HSE06 hybrid DFT predicts that a substitutional Cu impurity at the Ga site paired with a substitutional S impurity at the As site (CuGa–SAs) in gallium arsenide (ground-state structure at each charge state q) has a hydrostatic strain-induced shift in formation energy for charge state q = 0 at ΔV/V = -1.5% of -64 meV, a hydrostatic strain-induced shift in formation energy for charge state q = 0 at ΔV/V = +1.5% of 59 meV, a change in defect formation energy at -2% biaxial strain in the (001) plane, most favorable orientation, charge state 0 of -188 meV, a change in defect formation energy at +2% biaxial strain in the (001) plane, most favorable orientation, charge state 0 of 10 meV, a strain-induced shift in formation energy for the lowest-energy defect orientation, uniaxial stress along [110], -1% strain, q = 0 of -77 meV and a strain-induced shift in formation energy for the lowest-energy defect orientation, uniaxial stress along [110], +1% strain, q = 0 of 6 meV. HSE06+D3(BJ)//r²SCAN+rVV10 predicts that Al_6/Ge(100)-p(2×2), clean, asymmetric dimers (most stable configuration found, no reaction with the surface) (remark: the same calculation in r2SCAN+rVV10 missed its lab check; may include a change of the surface itself; the intact adatom is only metastable; a larger cell may hold a lower, longer shape; the flat form isn't level) has an energy gain per atom on clustering of isolated adatoms (positive if clustering is favorable) of 0.58 eV. HSE06 hybrid DFT gives V_N with H added near the fully strained Al0.25Ga0.75N/GaN(0001) interface (1.6 Å into the Al0.25Ga0.75N from interface 2, the N face, (000-1), of GaN against Al0.25Ga0.75N) (remark: one site in one model; a metastable level; the passivant doesn't stay bonded at the defect; this method missed its lab check) a thermodynamic charge transition level ε(+2/+1) referenced to the GaN valence band maximum of 2.45 eV. ωB97M(2) with measured sublimation enthalpies gives deposition of solid W from gaseous WF6 and SiH(CH3)3 by WF6 + 6 SiH(CH3)3 → W + 6 SiF(CH3)3 + 3 H2, with all other species gaseous (remark: the same calculation in ωB97M-V missed its lab check) a ΔH(298 K) of reaction of -6.43 eV. r²SCAN+rVV10 predicts that CO on the clean rutile GeO2(110) surface (molecularly adsorbed at 0.93 per nm²) has a surface deformation energy of 0.15 eV, a distortion energy of the adsorbate, E_dist,ads of 0.00 eV, an interaction energy of the deformed adsorbate and surface of -0.78 eV, a ΔEc,nl on adsorption (nonlocal dispersion term) of -0.16 eV, a change in zero-point energy upon adsorption of 0.06 eV and a highest harmonic ν̃ of the adsorbate of 2260 cm-1. PW6B95-D3(BJ)//ωB97X-D3(BJ) predicts that the gas-phase protolysis WH2Cp2 + PH3 → WH2(PH2)Cp + CpH (remark: the same calculation in ωB97M-V missed its lab check on transition metals' reaction enthalpies) has a reaction enthalpy ΔHr (298 K) of 241.6 kJ mol⁻¹. RPBE gives a single In adatom at a close-packed step on the Nb(110) surface (remark: the same calculation in r2SCAN+rVV10 missed its lab check on metal adatoms; the slab's magnetism may be an artefact) an adatom adsorption energy at the lower step edge, referenced to the isolated atom (negative if bound) of -2.982 eV. DD-r²SCAN predicts that a substitutional F impurity at the O site paired with a substitutional Si impurity at the Y site (FO–SiY) in C-type yttrium oxide (ground-state structure at each charge state q) (remark: not checked against measurements) has a (1−/0) acceptor level above the valence band of 5.79 eV, a pressure coefficient of ε(0/-1) − EV of 51 meV/GPa and a pressure coefficient of the (0/-1) transition level relative to the conduction band, as depth below the CBM of -22 meV/GPa. DD-PBE0 on HSE06 geometries gives interstitial Ru (Ru_i) in α-alumina (charge +3, spin 1/2, about C1 symmetry, nucleus: Al with 6 O at 1.80 to 2.12 Å, 3.49 Å from the atom with the most spin) (remark: the isotropic part lacks core polarization) an isotropic component of the aluminum-27 hyperfine interaction of 6.78 MHz and a ²⁷Al anisotropic hyperfine constant b (A∥ = a + 2b) of 0.98 MHz. RPBE ΔSCF on r²SCAN+rVV10 geometries predicts that an N atom (in C4H10N; bonded to 2 C, and to Ti of the surface) of the adsorbed product of the step SiH2(NEt2)2 → SiH2(NEt2)* + NEt2* on pristine TiN(100) (surface coverage 0.86 nm⁻²) (remark: not checked against measurements; the program warned about the relaxation's electronic state; the product may have lower forms; the hole is probably overscreened in this small cell) has a core-level N 1s binding-energy shift (relative to N bonded to 2 C and Si in gaseous SiH2(NEt2)2, after adding the adsorbate-free surface's work function) of -3.05 eV. r2SCAN meta-GGA predicts that one P atom captured by the Al monovacancy in cubic Mo3Al in Pm-3n (P at a site neighboring 12 Mo) has a ħω_min of the three P normal modes (frozen host) of 29 meV, an intermediate ħω of the three localized P modes in a rigid host lattice of 29 meV and a highest vibrational mode energy ħω of P (host atoms fixed) of 29 meV. r2SCAN meta-GGA predicts that vacancy-mediated Bi diffusion in cubic nickel monoaluminide in Pm-3m (on the Al sublattice, in a pair with one Al vacancy) (remark: not checked against measurements; in the lowest pair an atom of Ni has filled the Al vacancy and left its own site empty) has an Eb(solute–vacancy), with Eb > 0 for attraction of 1.00 eV. r2SCAN meta-GGA gives an In atom (neighbours O at 2.03, 2.04, 2.11, 2.24 and 2.44 Å; nearest metal In at 3.00 Å; 3.77 Å from the defect) at an O vacancy holding one H (charge 0; as H on metal; the missing O was bonded to 4 In; nearest metals In at 1.8 Å, In at 2.4 Å, In at 2.7 Å, In at 2.7 Å and Zn at 3.4 Å) in a-In-Zn-O (cation ratio In:Zn = 5:1) (remark: not checked against measurements; a learned potential made the glass; it may ionize in a larger cell; this method's Ga and In couplings were 30 to 70% too small in two measured radicals; the isotropic part lacks core polarization; this form is never the stable one in HSE06) an a_iso(¹¹⁵In) of 62.2 MHz, an A_min(¹¹⁵In) (hyperfine principal value of smallest magnitude) of 48.9 MHz, a principal value of A(¹¹⁵In) with the second-largest magnitude of 53.6 MHz and a ¹¹⁵In hyperfine interaction along the principal axis of strongest coupling of 83.9 MHz. r²SCAN ΔSCF on r²SCAN+rVV10 geometries predicts that a surface Hf atom (bonded to 6 O, and to O of the adsorbate; 1.1 Å below the adsorbate-free surface's top heavy atom) beside intact adsorbed N2O on bare monoclinic HfO2(001) (coverage 0.95 per nm²) (remark: its lab check passed, but had no case like this; the surface is metastable, as it has a lower form; its calibration, in a metal, may not carry over; less sure for a transition metal in a compound) has a Hf 4f7/2 core-level binding energy (CLBE, from the surface's pre-adsorption vacuum level, aligned to one measured peak) of 22.30 eV. HSE06 on r²SCAN geometries gives a Zn atom (bonded to 4 O at 1.96 to 2.03 Å) in amorphous indium gallium zinc oxide with an atomic ratio of In:Ga:Zn = 1:1:2 (undefected host, quenched structure no. 7) (remark: such values missed their lab check; a learned potential made the glass) a nuclear quadrupole coupling constant C_Q of ⁶⁷Zn of 15.0 MHz. PBEsol on r²SCAN geometries gives one impact of a neutral 25 eV Kr atom on Si(100)-(2×1) with H-saturated dimers (1 H on each dimer Si) (normal incidence, aimed 0.1 Å from the highest Si atom, on a line passing 0.58 Å from an H 1.4 Å above the top and 0.10 Å from an Si at the top, slab at 0 K, at the moment of greatest force on the projectile) (remark: not checked against measurements; one trajectory, not a mean) an E_pot relative to the resting slab plus the isolated projectile of 8.04 eV. r²SCAN+rVV10 predicts that the reaction Mg-O + NH3 → Mg-NH2 + H-O of one molecule with one Mg-O bond in non-crystalline CaMgSi2O6 (at one 1.96 Å bond picked as typical, with the attacked Mg bonded to 4 O, and the leaving O to 1 Si, 1 Mg and 1 Ca at angles of 104° and 127° to the bond, before the molecule comes) (remark: a learned potential made the glass) has a Bader charge on Mg at the site of attack of 1.68 e and a net Bader charge on the departing O of -1.61 e. r2SCAN meta-GGA gives wurtzite Zn0.67Mg0.33O with Si on 4.17% of the cation sites and compensating vacancies on 4.17% of the cation sites (stress-free, one quasi-random Zn28Mg16Si2O48 cell, single domain) (remark: not checked against measurements) an e33 of 1.41 C m⁻², an e31 of -0.53 C m⁻², an e15 of -0.42 C m⁻² and an effective piezoelectric stress coefficient e31,f of a clamped film of -1.29 C m⁻². harmonic transition-state theory on RPBE//rev-vdW-DF2 gives Cl loss from SiH3Cl* to give SiH3* and Cl* on the Si-terminated (110) facet of Mo3Si already carrying 7.4 Br adatoms per nm² (lateral cell area: 1.35 nm²) (remark: the layer rearranges into a higher form than its reference, and a lower one may exist; an adsorbed state may be short-lived) a log10 of the reverse rate constant in s⁻¹ at 300 °C, per site at unit coverages of 12.7. ωB97M-V//r²SCAN+rVV10 predicts that the ligand transfer F* + GeCl4 → Cl* + GeFCl3, which hands Cl to a top La atom (originally bonded to 9 F) on LaF3(0001) (1.33 nm² cell) (remark: r2SCAN+rVV10 missed its lab check on barriers; other bonds change too; the saddle may be that of another motion) has an activation energy Ea, referenced to the adsorbed state of 0.68 eV, an energy of the TS referenced to the separated reactants of -0.04 eV, a reverse barrier from an intermediate of 1.03 eV and an overall activation barrier including product desorption (maximum energy increase from any state to a subsequent one) of 0.95 eV. r2SCAN meta-GGA predicts that wurtzite Al0.67Sc0.33N with Ca on 4.17% of the cation sites and Hf on 4.17% of the cation sites (stress-free, one quasi-random Al28Sc16Hf2Ca2N48 cell) (remark: the same calculation in HSE06 missed its lab check) has a calculated energy gap (counting any defect levels) of 3.32 eV. rev-vdW-DF2 gives the reaction Al(C2H5)3* + RuF5* → Al(C2H5)3F* + RuF4* on the Al/Ru-terminated RuAl(110) surface (remark: this method missed its lab check; further bonds break past the saddle) an activation barrier with respect to the separately adsorbed reactants of 0.44 eV. r2SCAN meta-GGA predicts that a Zn atom (bonded to 4 O; 2.59 Å from the defect) at interstitial H (charge -1; as H on metal; nearest metals Zn at 1.7 Å, Zn at 1.7 Å, Zn at 2.1 Å, Zn at 2.6 Å and In at 3.1 Å) in a-In-Zn-O (cation ratio In:Zn = 1:5) (remark: not checked against measurements; a learned potential made the glass; usually not the lowest form at this charge; without the cell's charged background, about 0.2 eV higher per unit of positive charge; with the core hole its sign may differ) has a Zn 1s BE shift (initial state only) vs. mean Zn BE of the defect-free film of -0.34 eV and an initial-state Zn 1s core-level binding energy shift relative to the same atom in the defect-free structure of -0.10 eV. r²SCAN on r²SCAN+rVV10 geometries gives an N atom (in C6H19N3OTa; bonded to 2 C and Ta; accepting an H bond from O; one of 2 alike) of the adsorbed product of the step O-Ta(NMe2)4* + H2O → O-Ta(NMe2)3(OH)* + HNMe2 (earlier: Ta(NMe2)5 binds at O-H and loses NMe2 as HNMe2) on hydroxylated hexagonal La2O3(0001) (10.0 OH/nm²) (surface coverage 0.83 nm⁻²) (remark: one of several forms of this termination; the surface is metastable, as it has a lower form; the product may have lower forms) a ground-state Bader charge of N of -1.28 e and a spread of initial-state N 1s binding-energy shifts over like sites (maximum minus minimum) of 0.12 eV. binary-encounter-Bethe (BEB) theory on G0W0 levels//ωB97X-D3(BJ) predicts that gaseous AsH2(OSiMe3) (name: (trimethylsiloxy)arsine) (remark: this method missed its lab check) has a peak electron-impact TICS of 19.2 Å². harmonic transition-state theory on r²SCAN+rVV10//rev-vdW-DF2 predicts that the reaction AlH(CH3)2* → Al(CH3)2* + H* on Al/Co-terminated CoAl(110) precovered with 6.6 CO per nm² (0.91 nm² cell) (remark: the same calculation in rev-vdW-DF2 missed its lab check on clean surfaces' barriers; only an estimate, as no saddle converged; the slab's lower magnetic state isn't used) has a log10 of the forward rate constant in s⁻¹ at 200 °C of 10.2, a log10 of the forward rate constant in s⁻¹ at 300 °C of 10.6, a log10 of the forward rate constant in s⁻¹ at 400 °C of 10.9, a log10 of the reverse rate constant in s⁻¹ at 300 °C, per site at unit coverages of 8.5 and a log10 of the reactive sticking coefficient at 300 °C, neglecting site blocking by the layer of 0.0. GGA-PBEsol gives the band of the O-H stretch of OH bonded to Al and In (one mode per cell) at the reacting site after the step O-H* + O-AlCl2* → (O)2AlCl* + HCl (earlier: AlCl3 monomer binds at O-H and loses Cl as HCl) on amorphous InGaZnO4 slab bearing 6.9 OH per square nanometer of surface (A_cell = 1.2 nm²) (remark: such values missed their lab check in r2SCAN+rVV10; one small patch, and a learned potential made the glass; other bonds also changed, which the equation doesn't show; the product may have lower forms) a band position (harmonic approximation) of 3707 cm-1. RPBE gives hcp-Ru STGB (10-12)[1-210] with V solute (one impurity atom per 0.69 nm²) (remark: the same calculation in r2SCAN missed its lab check) a segregation energy at the most stable site, relative to a substitutional site in bulk Ru (negative = favorable segregation) of -0.36 eV. DD-PBE0 on HSE06 geometries gives a substitutional C impurity at the O site paired with a substitutional Zn impurity at the Ga site (CO–ZnGa) in β-gallium oxide in C2/m (charge 0, spin 1/2, on the Ga site with 4 O at a mean 1.84 Å and the O site with 3 Ga at a mean 1.87 Å, about C1 symmetry, nucleus: Ga with 3 O at 1.84 to 1.88 Å and 1 C at 1.99 Å, 1.99 Å from the atom with the most spin) (remark: the isotropic part lacks core polarization) an isotropic hyperfine parameter a(⁶⁹Ga) of -16.5 MHz and an axial hyperfine coupling constant b of ⁶⁹Ga (with A∥ = a + 2b) of 11.9 MHz. GGA-PBEsol predicts that the band of the twist of NH2 bonded to Hf and Si (mixed with the wag of NH2 bonded to Hf and Si; the higher in wavenumber of 2 such; one mode per cell) at the reacting site after the step N-HfCl2(NH2)* + NH3 → N-HfCl(NH2)2* + HCl (earlier: HfCl4 binds at N-H and loses Cl as HCl, then NH3 replaces the grafted group's Cl with NH2, releasing HCl) on NH2/NH-terminated β-Si3N4(0001) (6.0 NH2 nm⁻², 6.0 NH nm⁻²) (A_cell = 1.5 nm²) (remark: not checked against measurements; the product may have lower forms) has an IR intensity per cell from the dynamic dipole normal to the surface of 15 km/mol. r²SCAN+rVV10 gives the etch step ClF3(g) → Cl (on 2 O) + 3 F (each on 1 Ti) (ClF3 breaking its Cl-F bond) on SrTiO3(001) (tetragonal phase, TiO2 termination, no adsorbates) (A = 1.21 nm² per surface cell) a q_Bader(Ti, reacting atom) at the TS of 2.34 e, a q_Bader(O, reacting atom) at the TS of -0.97 e, a q_Bader(Cl, reacting atom) at the TS of 1.10 e and a q_Bader(F, reacting atom) at the TS of -0.65 e. TASK predicts that Ga-vacancy defect near the interface of a pseudomorphically strained Al0.5Ga0.5N epilayer on GaN(0001) (depth 1.0 Å in GaN, interface 1 = Ga-polar (0001) GaN meeting Al0.5Ga0.5N, 4 N nearest neighbours) (remark: one site in one model; a broken-symmetry spin state; the same calculation in HSE06 missed its lab check) has an effective correlation energy U_eff at charge state 0 of 0.85 eV.